Q: What does PBEsol give for the (110) surface of La2OSe2 in Cmc21 (16.1 Å film)?
A: The γ_surf is 0.92 J/m^2.